At the r2SCAN level, a (110)-oriented film of Ca-Au-Cd compound CaAu2Cd (≈7 Å thick, Ca → Ag substitution at the outermost Ca sites) (remark: doubtful) shows a density of states within about 0.2 eV of the Fermi level of 0.404 states/eV per atom.
At the PBEsol level, a (110) slab of divanadium nitride [I4_1/amd, No. 141] (film thickness 7.0 Å) shows a mean distance to the nearest neighbour of 1.902 Å, a distance between the film's outermost nuclei of 5.718 Å and a shortest distance between two atoms of 1.820 Å.